compound, space group, case, functional, work function [eV], measured
orthorhombic ScZr2Bi, "Cmcm, No. 63", (010) surface plane, PBEsol, 3.11, -
monoclinic Sc2Mn3Ir, "C2/m, No. 12", (11-1) surface plane, r2SCAN, 3.75, -
tetragonal Ta3W4, "I4/mmm, No. 139", (110) surface plane, r2SCAN, 4.80, -
Fe5CoGa2, P-4m2, (112) surface, r2SCAN, 4.69, -
CsK2, Fd-3m, (111) surface, RPBE, 1.99, -
Ta3Ga2N, P4132, (310) surface, r²SCAN+rVV10, 4.24, -
tetragonal TiRh4Be3, "P4/mmm, No. 123", (111) surface plane, r2SCAN, 4.43, -
hcp Hf, "P63/mmc, No. 194", (21-30) surface plane, r2SCAN, 3.39, Hf (P63/mmc): work function = 3.53 eV (thermionic)
La5N4, Immm, (013) surface, r2SCAN, 2.96, -
rhombohedral Zr5Ge2C3, "R-3m, No. 166", (01-12) surface plane, r2SCAN, 3.73, -
orthorhombic Ca2LaIr, "Pnma, No. 62", (010) surface plane, r²SCAN+rVV10, 2.72, -
Ta4Nb2W3, I4/mmm, (109) surface, r2SCAN, 4.78, -
rhombohedral CdSn2As2, "R-3m, No. 166", (01-15) surface plane, r2SCAN, 4.20, -
rhombohedral Ti2CN, "R-3m, No. 166", (10-14) surface plane, r²SCAN+rVV10, 3.47, -
TaNb8, I4/mmm, (310) surface, r2SCAN, 3.66, -
orthorhombic MoCoP, "Pnma, No. 62", (013) surface plane, r2SCAN, 4.33, -